Q: What does SCAN give for Sn(Sb)^{×} in Cd2Sn2As3Sb (C2) (32-site supercell, all Δμ = 0 relative to the elemental phases) (remark: doubtful: it includes the strain energy of another functional's geometry)?
A: The formation energy is 0.6 eV.

Task: estimate the SG4 result for a neutral Mo-on-Se antisite (site 1 of 4) in WTiMo2Se8 (Imm2) (24-atom cell, from the pure elements) (remark: doubtful: it includes the strain energy of another functional's geometry).
Answer: formation energy 3.8 eV

Q: What does PBEsol give for V(Mn)^{×} in Mn2Cr3AlSe8 (R-3m) (28-site supercell, all Δμ = 0 relative to the elemental phases)?
A: The formation energy is 0.8 eV.

Task: estimate the PET-OMAD-S (machine-learned potential) result for V(Cu)^{×} (site 2 of 2) in RhCu2In (I-4m2) (32-site supercell, all Δμ = 0 relative to the elemental phases).
Answer: formation energy 0.9 eV